Within PET-MAD-S 1.6 (machine-learned potential), B3N2P in I-4m2 (at 9 GPa) (remark: without LO-TO splitting) is found to have a highest-frequency Γ mode without LO–TO splitting of 1083 cm⁻¹.
Within HSE06, ZnAg2Br4 in I-4 (remark: without LO-TO splitting) is found to have a highest-frequency Γ mode without LO–TO splitting of 205 cm⁻¹.
Within PET-OMAD-S (machine-learned potential), BaGaSb in P3m1 (remark: without LO-TO splitting) is found to have a highest-frequency Γ mode without LO–TO splitting of 161 cm⁻¹.
Within PET-MAD-S 1.6 (machine-learned potential), SrMgPtGe2 in I-4m2 (+2.25% biaxial strain in the (001) plane, other dimensions held) (remark: without LO-TO splitting) is found to have a highest-frequency Γ mode without LO–TO splitting of 276 cm⁻¹.